formula & symmetry & system & method & remark & result \\
\hline
trigonal TiZrS$_{2}$Se$_{2}$ & P3m1, trigonal & - & PBE+D3(BJ) & - & B$_{0}$ 38 GPa \\
tetragonal SrTi$_{2}$GeO$_{6}$ & P4/mmm, tetragonal & under 4 GPa & PBEsol & doubtful & hole effective mass m$_{h}$* harmonically averaged over directions 1.254 m_e \\
tetragonal ordered Sn$_{0.1}$Si$_{0.9}$ & I$\bar{4}$m2, tetragonal & - & LDA & - & calculated energy band gap 0.19 eV \\
trigonal ordered Hf$_{0.5}$Zr$_{0.5}$S$_{2}$ & P$\bar{3}$m1, trigonal & uniaxial strain ∥ [1$\bar{1}$00]: -0.8% & LDA (VWN) & - & hole effective mass m$_{h}$* harmonically averaged over directions 0.589 m_e \\
MnFeNi4Pd2 & P-4m2 & - & PET-OMat-S (machine-learned potential) & - & wavenumber of the lowest-lying optical phonon at the Brillouin zone centre (negative if imaginary) 112.8 1/cm \\
monoclinic HfRuTi$_{2}$O$_{8}$ & C2/m, monoclinic & - & TPSS & - & calculated energy band gap 0.00 eV \\
O3-NaVS2 & R-3m & - & MACE-MPA-0 (machine-learned potential) & - & ΔE relative to R3m -10.96 meV/atom \\
cubic Rb$_{2}$SiF$_{6}$ & Fm$\bar{3}$m, cubic & uniaxial strain ∥ [111]: -0.5% & vdW-DF & - & calculated minimum direct band gap 7.170 eV \\
orthorhombic HfTiN & Pmn2$_{1}$, orthorhombic & - & PET-OMAD-S (machine-learned potential) & - & V/N 13.5 A^3/atom \\
orthorhombic NbRhCoAg & Pmmm, orthorhombic & - & r²SCAN & - & lattice parameter along the a axis 3.535 angstrom; lattice parameter b 4.019 angstrom; unit cell dimension c 4.049 angstrom; mass density 10.47 g cm⁻³; ⟨d$_{NN}$⟩ 2.676 angstrom; smallest first-neighbour distance of silver 2.676 angstrom \\
monoclinic ordered W$_{0.5}$Mo$_{0.5}$Pt & Pm, monoclinic & +4.5% [001] uniaxial strain, lateral dimensions fixed & PET-MAD-S 1.6 (machine-learned potential) & - & E(ε) − E(0) 35.95 meV/atom; longitudinal stress in uniaxial tension (+) or compression (−) 15.71 GPa \\
Cs$_2$I$_6$KSc & Fm-3m & - & r²SCAN & doubtful & CBM effective mass 1.97 m_e \\